Computed values

## interstitial Ga near the interface of amorphous Al2O3 on amorphous InGa3Zn2O8, 6.8 Å into the amorphous InGa3Zn2O8 from interface 1, bonded to 4 O at charge +3, bonded to 1 In + 3 O at charge +1
HISS results
remark: one site in one model; shallow levels aren't counted
equilibrium trap charge state with EF at Ev of a-InGa3Zn2O8: 3 e
defect charge state with the Fermi level at the conduction band edge of amorphous InGa3Zn2O8: 1 e